Pt$_5$Rh (Cmmm, no. 65), +3% biaxial strain parallel to (010), zero out-of-plane strain | LDA | density of states within about 0.2 eV of the Fermi level 2.049 states/eV per atom